{"formula": "ordered ZnIn₀.₅Ga₀.₅", "sg": "#63", "xc": "DFT-r2SCAN", "interband part of Im ε(ω) at a photon energy of 3 eV": 7.6, "interband part of Im ε(ω) at a photon energy of 5 eV": 1.4}
{"formula": "PtSe₂", "sg": "#63", "xc": "DFT-r2SCAN", "interband part of Im ε(ω) at a photon energy of 3 eV": 13, "interband part of Im ε(ω) at a photon energy of 5 eV": 7.0}
{"formula": "Au₂Ni₇", "sg": "#162", "xc": "DFT-r2SCAN", "interband part of Im ε(ω) at a photon energy of 3 eV": 9.1, "interband part of Im ε(ω) at a photon energy of 5 eV": 6.2}
{"formula": "SrCaPdAu", "sg": "Amm2", "xc": "DFT-r2SCAN", "interband part of Im ε(ω) at a photon energy of 0.5 eV": 19, "interband part of Im ε(ω) at a photon energy of 0.75 eV": 26, "interband part of Im ε(ω) at a photon energy of 1 eV": 13, "interband part of Im ε(ω) at a photon energy of 1.25 eV": 16, "interband part of Im ε(ω) at a photon energy of 1.5 eV": 19, "interband part of Im ε(ω) at a photon energy of 2 eV": 15}
{"formula": "AuCuNi₂N", "sg": "#123", "xc": "DFT-r2SCAN", "interband part of Im ε(ω) at a photon energy of 0.5 eV": 30, "interband part of Im ε(ω) at a photon energy of 0.75 eV": 26, "interband part of Im ε(ω) at a photon energy of 1 eV": 25, "interband part of Im ε(ω) at a photon energy of 1.25 eV": 19, "interband part of Im ε(ω) at a photon energy of 1.5 eV": 15, "interband part of Im ε(ω) at a photon energy of 2 eV": 19}
{"formula": "Fe3Co", "sg": "I4/mmm", "xc": "DFT-r2SCAN", "interband part of Im ε(ω) at a photon energy of 0.5 eV": 40, "interband part of Im ε(ω) at a photon energy of 0.75 eV": 31, "interband part of Im ε(ω) at a photon energy of 1 eV": 22, "interband part of Im ε(ω) at a photon energy of 1.25 eV": 22, "interband part of Im ε(ω) at a photon energy of 1.5 eV": 23, "interband part of Im ε(ω) at a photon energy of 2 eV": 20}
{"formula": "Pd₃Fe", "sg": "#44", "xc": "DFT-r2SCAN", "interband part of Im ε(ω) at a photon energy of 3 eV": 13, "interband part of Im ε(ω) at a photon energy of 5 eV": 5.6}
{"formula": "Al₇Ag₂Y₂Ca", "sg": "#166", "xc": "DFT-r2SCAN", "interband part of Im ε(ω) at a photon energy of 0.5 eV": 41, "interband part of Im ε(ω) at a photon energy of 0.75 eV": 31, "interband part of Im ε(ω) at a photon energy of 1 eV": 26, "interband part of Im ε(ω) at a photon energy of 1.25 eV": 26, "interband part of Im ε(ω) at a photon energy of 1.5 eV": 27, "interband part of Im ε(ω) at a photon energy of 2 eV": 27}
{"formula": "Al₃IrSc₃Si₂", "sg": "#189", "xc": "DFT-r2SCAN", "interband part of Im ε(ω) at a photon energy of 3 eV": 18, "interband part of Im ε(ω) at a photon energy of 5 eV": 9.6}
{"formula": "AlFe₆Ge", "sg": "#123", "xc": "DFT-r2SCAN", "interband part of Im ε(ω) at a photon energy of 3 eV": 15, "interband part of Im ε(ω) at a photon energy of 5 eV": 7.2}
{"formula": "Mo3RuBe8", "sg": "P3m1", "xc": "DFT-r2SCAN", "interband part of Im ε(ω) at a photon energy of 3 eV": 20, "interband part of Im ε(ω) at a photon energy of 5 eV": 8.5}
{"formula": "Cu₅Ni₆Ge", "sg": "#71", "xc": "DFT-r2SCAN", "interband part of Im ε(ω) at a photon energy of 0.5 eV": 53, "interband part of Im ε(ω) at a photon energy of 0.75 eV": 38, "interband part of Im ε(ω) at a photon energy of 1 eV": 32, "interband part of Im ε(ω) at a photon energy of 1.25 eV": 32, "interband part of Im ε(ω) at a photon energy of 1.5 eV": 28, "interband part of Im ε(ω) at a photon energy of 2 eV": 18}
{"formula": "W₂Ti₄Si₃C₃", "sg": "#15", "xc": "DFT-r2SCAN", "interband part of Im ε(ω) at a photon energy of 0.5 eV": 93, "interband part of Im ε(ω) at a photon energy of 0.75 eV": 44, "interband part of Im ε(ω) at a photon energy of 1 eV": 28, "interband part of Im ε(ω) at a photon energy of 1.25 eV": 21, "interband part of Im ε(ω) at a photon energy of 1.5 eV": 20, "interband part of Im ε(ω) at a photon energy of 2 eV": 17}
{"formula": "ScHfN2", "sg": "P4/mmm", "xc": "DFT-r2SCAN", "interband part of Im ε(ω) at a photon energy of 3 eV": 1.2, "interband part of Im ε(ω) at a photon energy of 5 eV": 5.5}
{"formula": "ZnCu₂Zr", "sg": "#194", "xc": "DFT-r2SCAN", "interband part of Im ε(ω) at a photon energy of 0.5 eV": 48, "interband part of Im ε(ω) at a photon energy of 0.75 eV": 33, "interband part of Im ε(ω) at a photon energy of 1 eV": 24, "interband part of Im ε(ω) at a photon energy of 1.25 eV": 18, "interband part of Im ε(ω) at a photon energy of 1.5 eV": 15, "interband part of Im ε(ω) at a photon energy of 2 eV": 15}
{"formula": "SnAg₂AsS₄", "sg": "#1", "xc": "DFT-r2SCAN", "interband part of Im ε(ω) at a photon energy of 3 eV": 9.6, "interband part of Im ε(ω) at a photon energy of 5 eV": 8.6}
{"formula": "TaSiAs", "sg": "P4/nmm", "xc": "DFT-r2SCAN", "interband part of Im ε(ω) at a photon energy of 0.5 eV": 22, "interband part of Im ε(ω) at a photon energy of 0.75 eV": 20, "interband part of Im ε(ω) at a photon energy of 1 eV": 16, "interband part of Im ε(ω) at a photon energy of 1.25 eV": 16, "interband part of Im ε(ω) at a photon energy of 1.5 eV": 14, "interband part of Im ε(ω) at a photon energy of 2 eV": 17}
{"formula": "Cu₂RhCoSc₄", "sg": "#166", "xc": "DFT-r2SCAN", "interband part of Im ε(ω) at a photon energy of 3 eV": 8.6, "interband part of Im ε(ω) at a photon energy of 5 eV": 9.6}
{"formula": "In₅NiLa", "sg": "#123", "xc": "DFT-r2SCAN", "interband part of Im ε(ω) at a photon energy of 3 eV": 12, "interband part of Im ε(ω) at a photon energy of 5 eV": 7.8}
{"formula": "InZn₂Ba₂", "sg": "#12", "xc": "DFT-r2SCAN", "interband part of Im ε(ω) at a photon energy of 3 eV": 10, "interband part of Im ε(ω) at a photon energy of 5 eV": 3.6}
{"formula": "Sn₄InAg₁₅", "sg": "#123", "xc": "DFT-r2SCAN", "interband part of Im ε(ω) at a photon energy of 0.5 eV": 80, "interband part of Im ε(ω) at a photon energy of 0.75 eV": 36, "interband part of Im ε(ω) at a photon energy of 1 eV": 24, "interband part of Im ε(ω) at a photon energy of 1.25 eV": 19, "interband part of Im ε(ω) at a photon energy of 1.5 eV": 14, "interband part of Im ε(ω) at a photon energy of 2 eV": 5.7}
{"formula": "InAgCa₂", "sg": "#123", "xc": "DFT-r2SCAN", "interband part of Im ε(ω) at a photon energy of 0.5 eV": 45, "interband part of Im ε(ω) at a photon energy of 0.75 eV": 22, "interband part of Im ε(ω) at a photon energy of 1 eV": 8.8, "interband part of Im ε(ω) at a photon energy of 1.25 eV": 6.0, "interband part of Im ε(ω) at a photon energy of 1.5 eV": 5.6, "interband part of Im ε(ω) at a photon energy of 2 eV": 7.2}
{"formula": "Mn₂Mo", "sg": "#227", "xc": "DFT-r2SCAN", "interband part of Im ε(ω) at a photon energy of 3 eV": 25, "interband part of Im ε(ω) at a photon energy of 5 eV": 11}
{"formula": "Pd₅GeSi", "sg": "#123", "xc": "DFT-r2SCAN", "interband part of Im ε(ω) at a photon energy of 0.5 eV": 12, "interband part of Im ε(ω) at a photon energy of 0.75 eV": 43, "interband part of Im ε(ω) at a photon energy of 1 eV": 71, "interband part of Im ε(ω) at a photon energy of 1.25 eV": 55, "interband part of Im ε(ω) at a photon energy of 1.5 eV": 45, "interband part of Im ε(ω) at a photon energy of 2 eV": 23}